Simulation summary

We ran r2SCAN+rVV10 on rhombohedral GaF<sub>3</sub>(01-12) with a rhombohedral IrF<sub>3</sub>(01-12) overlayer and found that its ideal work of separation (W<sub>sep</sub>) is 2.26 J/m2, its shortest film–substrate distance is 1.89 Å and its potential step due to the interface dipole is -0.59 eV.